Calculated properties

* zinc blende InAs, Fe interstitial: r2SCAN+rVV10 with HSE06 band edges (remark: a lower state may be missing; a further charge may be stable; this method missed its lab check) upper limit of the stable charge-state range 2 e, lowest thermodynamically stable charge state 0.00 e
* amorphous InGaZnO_x (In/Ga/Zn molar ratio 3/1/2), In atom (bonded to 6 O; 3.89 Å from the defect) at interstitial H (charge -1; as H on metal; nearest metals In at 1.8 Å, In at 2.0 Å, In at 2.8 Å, In at 3.0 Å and In at 3.4 Å): LAK on r2SCAN geometries (remark: such values missed their lab check, which had only other elements; a learned potential made the glass; usually not the lowest form at this charge; includes a lasting rearrangement of the glass) C_Q(¹¹⁵In) 180 MHz